Simulation summary

1. rhombohedral bismuth telluride (R-3m, #166), zirconium on the bismuth site: HSE06 + a hydrogenic model with r2SCAN's band mass (remark: spin-orbit coupling matters here, and is left out; less sure for a partly filled d or f shell; this method missed its lab check) (0/+1) defect level above the top of the valence band 0.86 eV, donor ionization energy (0/+1) 0.00 eV
2. IGZO (InGaZnO4) (P2/m, #10), aluminum on the zinc site next to a missing gallium atom, with its cations ordered, net spin 1 μB at charge -1 and 0 μB at charge -2: DD-r2SCAN (remark: one charge is never the lowest (negative U); the same atoms are lower as another defect) (−2/−1) defect level above the top of the valence band 2.09 eV, (−2/−1) defect level below the bottom of the conduction band 1.99 eV